monoclinic HfO2 (P21/c), W_Hf–Ca_Hf complex, charge -2, spin 1, about C1 symmetry, nucleus: Ca with 7 O at 2.20 to 2.42 Å, part of the defect, 3.29 Å from the atom with the most spin / HSE06 / calcium-43 NQCC: -1.87 MHz / η_EFG: 0.39 / spin density integrated over the atom's Voronoi cell: 0.001 electrons / s-orbital spin population in the atom's PAW sphere: 0.001 electrons